With harmonic transition-state theory on rev-vdW-DF2, we obtain for the dissociation of adsorbed WOI into adsorbed WO and I on W(110) (remark: this method missed its lab check on barriers) a log10 of the forward rate constant in s⁻¹ at 200 °C of 9.6, a log10 of the forward rate constant in s⁻¹ at 300 °C of 10.1, a log10 of the forward rate constant in s⁻¹ at 400 °C of 10.4 and a log10 of the reverse rate coefficient in s⁻¹ per surface site at 300 °C, for unit coverages of the reacting species of 12.7.

Calculations on the reaction SiOCH(CH2N(CH3)2)(CH3)* → dmap* + Si* on Ni/Si-terminated NiSi(111) (dmap: 1-dimethylamino-2-propoxide) with harmonic transition-state theory on RPBE//rev-vdW-DF2 (remark: a lower path, on which other bonds change too, may exist; a much lower path may exist) yield a log10 of the forward rate constant in s⁻¹ at 200 °C of -1.9, a log10 of the forward rate constant in s⁻¹ at 300 °C of 0.7, a log10 of the forward rate constant in s⁻¹ at 400 °C of 2.5 and a log10 of the reverse rate coefficient in s⁻¹ per surface site at 300 °C, for unit coverages of the reacting species of -1.0.

With harmonic transition-state theory on optB88-vdW//rev-vdW-DF2, we obtain for the reaction CH3CHCH* → CH3CCH* + H* on Rh(211) (remark: the same calculation in rev-vdW-DF2 missed its lab check on barriers) a log10 of the forward rate constant in s⁻¹ at 200 °C of 8.9, a log10 of the forward rate constant in s⁻¹ at 300 °C of 9.6, a log10 of the forward rate constant in s⁻¹ at 400 °C of 10.0 and a log10 of the reverse rate coefficient in s⁻¹ per surface site at 300 °C, for unit coverages of the reacting species of 5.3.

Calculations on the reaction Mo(CH2CHCH2)* + O* → Mo(CH2CHCH)* + OH* on Mo(110) with harmonic transition-state theory on RPBE//rev-vdW-DF2 yield a log₁₀(k<sub>1</sub>/s⁻¹), forward step, per site with θ = 1 for each adsorbed reactant, T = 200 °C of 0.3, a log₁₀(k<sub>1</sub>/s⁻¹), forward step, per site with θ = 1 for each adsorbed reactant, T = 300 °C of 2.6, a log₁₀(k<sub>1</sub>/s⁻¹), forward step, per site with θ = 1 for each adsorbed reactant, T = 400 °C of 4.1 and a log10 of the reverse rate coefficient in s⁻¹ per surface site at 300 °C, for unit coverages of the reacting species of 9.9.

With harmonic transition-state theory on RPBE//rev-vdW-DF2, we obtain for the reaction Al(CH3)F* → AlF* + CH3* on Al/Rh-terminated RhAl(110) a log10 of the forward rate constant in s⁻¹ at 200 °C of 4.2, a log10 of the forward rate constant in s⁻¹ at 300 °C of 5.7, a log10 of the forward rate constant in s⁻¹ at 400 °C of 6.7 and a log10 of the reverse rate coefficient in s⁻¹ per surface site at 300 °C, for unit coverages of the reacting species of 8.7.

With harmonic transition-state theory on RPBE//rev-vdW-DF2, we obtain for the reaction CH2CC* → CHCC* + H* on Sc/Si-terminated ScSi(010) (axes c < a < b) a log10 of the forward rate constant in s⁻¹ at 200 °C of 0.5, a log10 of the forward rate constant in s⁻¹ at 300 °C of 2.7 and a log10 of the forward rate constant in s⁻¹ at 400 °C of 4.3.

Calculations on the reaction SiFN(CH3)2* → SiN(CH3)2* + F* on Si-terminated Mo3Si(110) with harmonic transition-state theory on optB88-vdW//rev-vdW-DF2 (remark: the same calculation in rev-vdW-DF2 missed its lab check on barriers) yield a log10 of the forward rate constant in s⁻¹ at 200 °C of 3.7, a log10 of the forward rate constant in s⁻¹ at 300 °C of 5.3, a log10 of the forward rate constant in s⁻¹ at 400 °C of 6.5 and a log10 of the reverse rate coefficient in s⁻¹ per surface site at 300 °C, for unit coverages of the reacting species of 8.7.

Calculations on the dissociation of SiCl<sub>2</sub>N(C(CH<sub>3</sub>)(NCH<sub>3</sub>))(CH<sub>3</sub>)* into Me-amd* and SiCl<sub>2</sub>* on Co/Si-terminated CoSi(100) (Me-amd: N,N'-dimethylacetamidinate) with harmonic transition-state theory on RPBE//rev-vdW-DF2 yield a log10 of the forward rate constant in s⁻¹ at 200 °C of 6.7, a log10 of the forward rate constant in s⁻¹ at 300 °C of 7.8, a log10 of the forward rate constant in s⁻¹ at 400 °C of 8.6 and a log10 of the reverse rate coefficient in s⁻¹ per surface site at 300 °C, for unit coverages of the reacting species of 6.8.

With harmonic transition-state theory on optB88-vdW//rev-vdW-DF2, we obtain for the dissociation of adsorbed CH<sub>3</sub>CHC(O)CCHCHC into adsorbed CH<sub>3</sub>CC(O)CCHCHC and H on Ir(111) (remark: the same calculation in rev-vdW-DF2 missed its lab check on barriers) a log10 of the forward rate constant in s⁻¹ at 200 °C of 8.6, a log10 of the forward rate constant in s⁻¹ at 300 °C of 9.4, a log10 of the forward rate constant in s⁻¹ at 400 °C of 10.1 and a log10 of the reverse rate coefficient in s⁻¹ per surface site at 300 °C, for unit coverages of the reacting species of 8.6.

Calculations on the dissociation of adsorbed HCOO into adsorbed HCO and O on Cu(111) with harmonic transition-state theory on rev-vdW-DF2 (remark: this method missed its lab check on barriers) yield a log10 of the forward rate constant in s⁻¹ at 200 °C of -8.0, a log10 of the forward rate constant in s⁻¹ at 300 °C of -4.5, a log10 of the forward rate constant in s⁻¹ at 400 °C of -2.0 and a log10 of the reverse rate coefficient in s⁻¹ per surface site at 300 °C, for unit coverages of the reacting species of 10.7.

Calculations on the CH<sub>3</sub>CC_ads → CH<sub>2</sub>CC_ads + H_ads step on the Ru/Si-terminated surface of CsCl-type RuSi(110) with harmonic transition-state theory on rev-vdW-DF2 (remark: this method missed its lab check on barriers) yield a log10 of the forward rate constant in s⁻¹ at 200 °C of 0.4, a log10 of the forward rate constant in s⁻¹ at 300 °C of 2.5, a log10 of the forward rate constant in s⁻¹ at 400 °C of 3.9 and a log10 of the reverse rate coefficient in s⁻¹ per surface site at 300 °C, for unit coverages of the reacting species of 5.8.

With harmonic transition-state theory on r2SCAN+rVV10//rev-vdW-DF2, we obtain for SiBr<sub>2</sub>N(CH<sub>3</sub>)<sub>2</sub>* → SiBrN(CH<sub>3</sub>)<sub>2</sub>* + Br* on the Si-terminated TaSi<sub>2</sub>(10-12) surface (remark: the same calculation in rev-vdW-DF2 missed its lab check on barriers) a log10 of the forward rate constant in s⁻¹ at 200 °C of 8.1, a log10 of the forward rate constant in s⁻¹ at 300 °C of 9.0, a log10 of the forward rate constant in s⁻¹ at 400 °C of 9.6 and a log10 of the reverse rate coefficient in s⁻¹ per surface site at 300 °C, for unit coverages of the reacting species of 4.8.

With harmonic transition-state theory on optB88-vdW//rev-vdW-DF2, we obtain for the loss of the N(CH<sub>3</sub>)<sub>2</sub> ligand from Al(N(CH<sub>3</sub>)<sub>2</sub>)F<sub>2</sub>* to form AlF<sub>2</sub>* and N(CH<sub>3</sub>)<sub>2</sub>* on the Al-terminated (110) surface of Al<sub>3</sub>Ta (remark: the same calculation in rev-vdW-DF2 missed its lab check on barriers) a log10 of the forward rate constant in s⁻¹ at 200 °C of 1.5, a log10 of the forward rate constant in s⁻¹ at 300 °C of 3.6, a log10 of the forward rate constant in s⁻¹ at 400 °C of 5.0, a log10 of the reverse rate coefficient in s⁻¹ per surface site at 300 °C, for unit coverages of the reacting species of 9.7 and a log10 of the reaction probability per gas-surface collision at 300 °C of 0.0.

Calculations on the CH<sub>3</sub>CH(C)NCHCNCCH<sub>2</sub> + O → CH<sub>3</sub>CH(C)NCHCNCCH + OH reaction with all species adsorbed on Ni(111) with harmonic transition-state theory on rev-vdW-DF2 (remark: this method missed its lab check on barriers) yield a log₁₀(k<sub>1</sub>/s⁻¹), forward step, per site with θ = 1 for each adsorbed reactant, T = 200 °C of 4.9, a log₁₀(k<sub>1</sub>/s⁻¹), forward step, per site with θ = 1 for each adsorbed reactant, T = 300 °C of 6.4, a log₁₀(k<sub>1</sub>/s⁻¹), forward step, per site with θ = 1 for each adsorbed reactant, T = 400 °C of 7.5 and a log10 of the reverse rate coefficient in s⁻¹ per surface site at 300 °C, for unit coverages of the reacting species of 6.8.

With harmonic transition-state theory on rev-vdW-DF2, we obtain for the reaction NH3* → NH2* + H* on N-terminated ε-TaN(10-11) (remark: this method missed its lab check on barriers) a log10 of the forward rate constant in s⁻¹ at 200 °C of 5.1, a log10 of the forward rate constant in s⁻¹ at 300 °C of 6.3, a log10 of the forward rate constant in s⁻¹ at 400 °C of 7.1, a log10 of the reverse rate coefficient in s⁻¹ per surface site at 300 °C, for unit coverages of the reacting species of -4.5 and a log10 of the reaction probability per gas-surface collision at 300 °C of 0.0.

With harmonic transition-state theory on optB88-vdW//rev-vdW-DF2, we obtain for the reaction CF3C(O)CC(CF)O* → CC(O)CC(CF3)O* + F* on Al-terminated θ-CuAl2(001) (remark: the same calculation in rev-vdW-DF2 missed its lab check on barriers; the surface itself rearranges) a log10 of the forward rate constant in s⁻¹ at 200 °C of 10.5, a log10 of the forward rate constant in s⁻¹ at 300 °C of 11.0, a log10 of the forward rate constant in s⁻¹ at 400 °C of 11.4 and a log10 of the reverse rate coefficient in s⁻¹ per surface site at 300 °C, for unit coverages of the reacting species of -6.4.

Calculations on the reaction Ru(dmpd)* → Ru* + dmpd* on Ru(10-15) (dmpd: 2,4-dimethylpentadienyl) with harmonic transition-state theory on RPBE//rev-vdW-DF2 (remark: an earlier saddle may be higher) yield a log10 of the forward rate constant in s⁻¹ at 200 °C of 8.5, a log10 of the forward rate constant in s⁻¹ at 300 °C of 9.2, a log10 of the forward rate constant in s⁻¹ at 400 °C of 9.7 and a log10 of the reverse rate coefficient in s⁻¹ per surface site at 300 °C, for unit coverages of the reacting species of 7.1.

Calculations on MoOCl<sub>4</sub>* dissociation to MoCl<sub>4</sub>* + O* over the hexagonal MoSi<sub>2</sub>(10-11) surface with Si termination with harmonic transition-state theory on optB88-vdW//rev-vdW-DF2 (remark: the same calculation in rev-vdW-DF2 missed its lab check on barriers; it probably has a faster way to split; only an estimate, as no saddle converged; further bonds break past the saddle) yield a log10 of the forward rate constant in s⁻¹ at 200 °C of 5.8, a log10 of the forward rate constant in s⁻¹ at 300 °C of 7.1, a log10 of the forward rate constant in s⁻¹ at 400 °C of 8.0 and a log10 of the reaction probability per gas-surface collision at 300 °C of 0.0.

With harmonic transition-state theory on rev-vdW-DF2, we obtain for the reaction Rh(C2H4)2(Cp)* → Rh(C2H4)2* + (Cp)* on Si-terminated MnP-type RhSi(011) (axes b < a < c) (remark: this method missed its lab check on barriers; DFT didn't follow the whole path; the saddle is mainly another motion than the bond's breaking) a log10 of the forward rate constant in s⁻¹ at 200 °C of 7.3, a log10 of the forward rate constant in s⁻¹ at 300 °C of 8.4, a log10 of the forward rate constant in s⁻¹ at 400 °C of 9.2, a log10 of the reverse rate coefficient in s⁻¹ per surface site at 300 °C, for unit coverages of the reacting species of -6.9 and a log10 of the reaction probability per gas-surface collision at 300 °C of -1.8.

With harmonic transition-state theory on RPBE//rev-vdW-DF2, we obtain for the reaction Zr(N(CH3)2)4* → Zr(CH3NCH2)(N(CH3)2)3* + H* on Si-terminated ZrSi2(021) (axes c < a < b) (remark: the reactant is unbound in this method, so this means little) a log10 of the forward rate constant in s⁻¹ at 200 °C of -1.0, a log10 of the forward rate constant in s⁻¹ at 300 °C of 1.3 and a log10 of the forward rate constant in s⁻¹ at 400 °C of 3.0.

With harmonic transition-state theory on optB88-vdW//rev-vdW-DF2, we obtain for the reaction TiCpCl* → Ti(Cp)* + Cl* on N/Ti-terminated TiN(100) (remark: the same calculation in rev-vdW-DF2 missed its lab check on barriers) a log10 of the forward rate constant in s⁻¹ at 200 °C of -2.0, a log10 of the forward rate constant in s⁻¹ at 300 °C of 0.7, a log10 of the forward rate constant in s⁻¹ at 400 °C of 2.6 and a log10 of the reverse rate coefficient in s⁻¹ per surface site at 300 °C, for unit coverages of the reacting species of 10.6.

With harmonic transition-state theory on RPBE//rev-vdW-DF2, we obtain for the dissociation of adsorbed CH<sub>3</sub>OH into adsorbed CH<sub>3</sub>O and H on Co(0001) a log10 of the forward rate constant in s⁻¹ at 200 °C of 4.6, a log10 of the forward rate constant in s⁻¹ at 300 °C of 6.1, a log10 of the forward rate constant in s⁻¹ at 400 °C of 7.1, a log10 of the reverse rate coefficient in s⁻¹ per surface site at 300 °C, for unit coverages of the reacting species of 1.6 and a log10 of the reaction probability per gas-surface collision at 300 °C of -10.3.

Calculations on the reaction Sc(C2H5)Cp2* → Sc(C2H4)Cp2* + H* on Al/Sc-terminated Al3Sc(111) with harmonic transition-state theory on rev-vdW-DF2 (remark: this method missed its lab check on barriers) yield a log10 of the forward rate constant in s⁻¹ at 200 °C of 5.6, a log10 of the forward rate constant in s⁻¹ at 300 °C of 7.1, a log10 of the forward rate constant in s⁻¹ at 400 °C of 8.1 and a log10 of the reverse rate coefficient in s⁻¹ per surface site at 300 °C, for unit coverages of the reacting species of 4.9.

Calculations on the reaction cyclo[CCCHCHCHCH]* → cyclo[CCCCHCHCH]* + H* on Al-terminated RuAl(100) with harmonic transition-state theory on rev-vdW-DF2 (remark: this method missed its lab check on barriers) yield a log10 of the forward rate constant in s⁻¹ at 200 °C of -2.7, a log10 of the forward rate constant in s⁻¹ at 300 °C of 0.0, a log10 of the forward rate constant in s⁻¹ at 400 °C of 1.9 and a log10 of the reverse rate coefficient in s⁻¹ per surface site at 300 °C, for unit coverages of the reacting species of 4.5.

Calculations on CH(ad) + O(ad) → C(ad) + OH(ad) on (111)-oriented Pt with harmonic transition-state theory on optB88-vdW//rev-vdW-DF2 (remark: the same calculation in rev-vdW-DF2 missed its lab check on barriers) yield a log₁₀(k<sub>1</sub>/s⁻¹), forward step, per site with θ = 1 for each adsorbed reactant, T = 200 °C of -7.1, a log₁₀(k<sub>1</sub>/s⁻¹), forward step, per site with θ = 1 for each adsorbed reactant, T = 300 °C of -3.5, a log₁₀(k<sub>1</sub>/s⁻¹), forward step, per site with θ = 1 for each adsorbed reactant, T = 400 °C of -1.0 and a log10 of the reverse rate coefficient in s⁻¹ per surface site at 300 °C, for unit coverages of the reacting species of 0.7.

Calculations on the TiCl* ⟶ Ti* + Cl* dissociation on the Si-terminated (111) facet of TiSi<sub>2</sub> (C54 phase) with harmonic transition-state theory on r2SCAN+rVV10//rev-vdW-DF2 (remark: the same calculation in rev-vdW-DF2 missed its lab check on barriers) yield a log10 of the forward rate constant in s⁻¹ at 200 °C of -1.2, a log10 of the forward rate constant in s⁻¹ at 300 °C of 1.2, a log10 of the forward rate constant in s⁻¹ at 400 °C of 2.8 and a log10 of the reverse rate coefficient in s⁻¹ per surface site at 300 °C, for unit coverages of the reacting species of 11.2.

Calculations on the reaction Ti(Cp)* → Ti* + (Cp)* on Al-terminated γ-TiAl(110) with harmonic transition-state theory on r2SCAN+rVV10//rev-vdW-DF2 (remark: the same calculation in rev-vdW-DF2 missed its lab check on barriers; the energy of spin polarization is rev-vdW-DF2's; the slab's lower magnetic state isn't used) yield a log10 of the forward rate constant in s⁻¹ at 200 °C of -15.7, a log10 of the forward rate constant in s⁻¹ at 300 °C of -10.7, a log10 of the forward rate constant in s⁻¹ at 400 °C of -7.2 and a log10 of the reverse rate coefficient in s⁻¹ per surface site at 300 °C, for unit coverages of the reacting species of 9.1.

Calculations on the reaction iPr-dad* → 2 CH3CH(CH3)NCH* on Al/Ni-terminated NiAl(110) (iPr-dad: 1,4-diisopropyl-1,4-diazabutadiene) with harmonic transition-state theory on r2SCAN+rVV10//rev-vdW-DF2 (remark: the same calculation in rev-vdW-DF2 missed its lab check on barriers) yield a log10 of the forward rate constant in s⁻¹ at 200 °C of 5.6, a log10 of the forward rate constant in s⁻¹ at 300 °C of 6.9, a log10 of the forward rate constant in s⁻¹ at 400 °C of 7.8, a log10 of the reverse rate coefficient in s⁻¹ per surface site at 300 °C, for unit coverages of the reacting species of 4.4 and a log10 of the reaction probability per gas-surface collision at 300 °C of 0.0.

Calculations on the Langmuir–Hinshelwood reaction between NH<sub>3</sub>* and Cl* giving NH<sub>2</sub>* and HCl* on Si-terminated HfSi(210) (axis convention b < c < a) with harmonic transition-state theory on RPBE//rev-vdW-DF2 (remark: freeing the products takes more than this barrier; a reactant or product has no intact minimum) yield a log₁₀(k<sub>1</sub>/s⁻¹), forward step, per site with θ = 1 for each adsorbed reactant, T = 200 °C of -6.5, a log₁₀(k<sub>1</sub>/s⁻¹), forward step, per site with θ = 1 for each adsorbed reactant, T = 300 °C of -2.9 and a log₁₀(k<sub>1</sub>/s⁻¹), forward step, per site with θ = 1 for each adsorbed reactant, T = 400 °C of -0.4.

With harmonic transition-state theory on RPBE//rev-vdW-DF2, we obtain for CHNH<sub>2</sub>* → CNH<sub>2</sub>* + H* on the Si-terminated NbSi<sub>2</sub>(10-12) surface (remark: the surface itself rearranges) a log10 of the forward rate constant in s⁻¹ at 200 °C of 6.3, a log10 of the forward rate constant in s⁻¹ at 300 °C of 7.5, a log10 of the forward rate constant in s⁻¹ at 400 °C of 8.4 and a log10 of the reverse rate coefficient in s⁻¹ per surface site at 300 °C, for unit coverages of the reacting species of 6.6.

With harmonic transition-state theory on rev-vdW-DF2, we obtain for CH<sub>3</sub>C(C)CH<sub>3</sub>* → CH<sub>3</sub>C(C)CH<sub>2</sub>* + H* on Al/Co-terminated CoAl(110) (remark: this method missed its lab check on barriers) a log10 of the forward rate constant in s⁻¹ at 200 °C of 3.2, a log10 of the forward rate constant in s⁻¹ at 300 °C of 4.8, a log10 of the forward rate constant in s⁻¹ at 400 °C of 6.0 and a log10 of the reverse rate coefficient in s⁻¹ per surface site at 300 °C, for unit coverages of the reacting species of 3.4.